DFT results

crystal & case & method & remark & out-of-plane distance between metal-ion layers 7 and 8, numbered from the positively poled face [angstrom] \\
\hline
vacuum-separated Hf0.5Zr0.5O2 (011) slab containing 8 cation planes and constructed from the non-centrosymmetric orthorhombic structure (space group Pca2_1) & polar c axis, alternating Hf/Zr planes, (1×2) surface cell, 1 O²⁻ added to the positive face and as many removed from the negative face per 75 Å² & r2SCAN+rVV10 & not checked against measurements & 1.603 \\
a free-standing (011) film of 8 cation layers cut from polar orthorhombic (Pca21) HfO2 & polar axis c, with 1 × (O added as a peroxide) on each face per 37 Å² cell & r2SCAN+rVV10 & not checked against measurements; it may have no barrier to the lower form; only metastable & 1.214 \\